Simulation summary

Ta$_{4}$HfNbC$_{6}$ (space group Cmmm) / PBE (remark: doubtful) / electronic DOS in a window of about ±0.4 eV centered on the Fermi energy 0.310 states/eV per atom / mixing energy relative to Ta$_{2}$NbC$_{3}$ and Ta$_{2}$HfC$_{3}$ in the I4/mmm structure 3.584 meV per atom
FeB$_{4}$ (space group Pnnm), P$_{\mathrm{B}}$ (6-fold site), 12.5% P doping / PBE / electronic DOS in a window of about ±0.4 eV centered on the Fermi energy 0.377 states/eV per atom / degree of spin polarisation around E$_{F}$ 3.27 % / net spin magnetic moment per cell 0.460 μB / highest spin magnetic moment among all atomic sites 0.663 μB
HfTaSe4 (space group P-3m1) / r2SCAN+D3(BJ) / electronic DOS in a window of about ±0.4 eV centered on the Fermi energy 0.327 states/eV per atom
ε-TiH$_{2}$, Va$_{\mathrm{Ti}}$[0], 24-atom simulation cell, +1.6% equibiaxial strain parallel to (001) / PBEsol (remark: doubtful: the average over energy may be far from the value at the Fermi level itself, and can even change the other way) / electronic DOS in a window of about ±0.4 eV centered on the Fermi energy 0.319 states/eV per atom
TaNbCN (space group R3m), W$_{\mathrm{Nb}}$, on 1 of 7 sublattice sites / PBEsol / electronic DOS in a window of about ±0.4 eV centered on the Fermi energy 0.300 states/eV per atom
Ta7NbC8 (space group C2/m), neutral Ta vacancy (site 1 of 4), 32-atom cell / r2SCAN / electronic DOS in a window of about ±0.4 eV centered on the Fermi energy 0.288 states/eV per atom
C14 TiMn$_{2}$, Cr$_{\mathrm{Mn}}$ (site 2 of 2), 12.5% Cr doping / PBEsol / electronic DOS in a window of about ±0.4 eV centered on the Fermi energy 1.229 states/eV per atom
ordered Ge$_{0.75}$Sn$_{0.25}$ (space group Pmn2$_{1}$) / RPBE / electronic DOS in a window of about ±0.4 eV centered on the Fermi energy 0.074 states/eV per atom